Computed values

We ran HSE06+D3 on CO2 (carbon dioxide) in P4_2/mnm and found that its electron effective mass is 0.71 m_e. We ran r2SCAN+rVV10 on MgGe3S2Se2 in R-3m (remark: doubtful) and found that its electron effective mass is 0.28 m_e. When Sr2Zr3O8 in C2/m (at 4 GPa) is calculated with r2SCAN+D3(BJ)-ATM, the electron effective mass is 1.24 m_e. When BaPtO3 (barium platinate) in Cmcm is calculated with DFT (PBEsol) (remark: doubtful), the electron effective mass is 2.18 m_e. We ran DFT (r2SCAN) on CaPb2Te3 in P-3m1 and found that its electron effective mass is 0.20 m_e. When CoSnCl6 in R-3 is calculated with hybrid DFT (HSE06), the electron effective mass is 0.68 m_e. When Kr in P63/mmc is calculated with rVV10, the electron effective mass is 0.42 m_e. Experiment gives Kr (solid, Fm-3m) an electron mass of 0.5 m_e (from Wannier series of methyl iodide impurity, impurity absorption spectra). When MnGeF6 in P-1 is calculated with PBEsol+U, the electron effective mass is 0.62 m_e.